{"compound": "ordered Hf0.5Zr0.25Ti0.25Si2", "space_group": "Pm", "method": "DFT-PBE", "density of states within about 0.4 eV of the Fermi level [states/eV per atom]": 0.251}
{"compound": "SiGe3O8", "space_group": "C2", "method": "DFT-PBE", "highest zone-centre vibration of the computed cell [cm⁻¹]": 1028, "energy of mixing from GeO2 and SiO2 in the P41212 structure [meV/atom]": 7.843}
{"compound": "Mg5 O6 Zn1", "space_group": "P31m", "method": "PBEsol+D3(BJ)", "remark": "doubtful: it includes the strain energy of another functional's geometry", "energy of formation [eV/atom]": -2.50}
{"compound": "ordered In0.5Ga0.5AlO3", "space_group": "R3", "system": "neutral Ga-on-In antisite defect (Ga_In), 40-atom cell, from the pure elements", "method": "DFT (LDA)", "remark": "doubtful: it includes the strain energy of another functional's geometry", "defect formation energy [eV]": -0.49}
{"compound": "Nb1 O5 Ta1", "space_group": "Pmc2_1", "system": "N dopant on an O site (N_O) (next to 1 Nb and 2 Ta), 1 in 20", "method": "DFT-PBEsol", "net spin moment of the cell [μB]": 1, "largest spin moment on one atom [μB]": 0.453}
{"compound": "SnZnTe2", "space_group": "R3m", "system": "sheet, 2 layers", "method": "rev-vdW-DF2", "remark": "doubtful", "electron affinity [eV]": 3.99}
{"compound": "Sc4InN5", "space_group": "I4/m", "system": "(001) surface, 9.1 Å film", "method": "DFT (LDA)", "electron affinity [eV]": 3.23}
{"compound": "zeta′-Au5Sn", "method": "LAK", "density of states within about 0.4 eV of the Fermi level [states/eV per atom]": 0.272}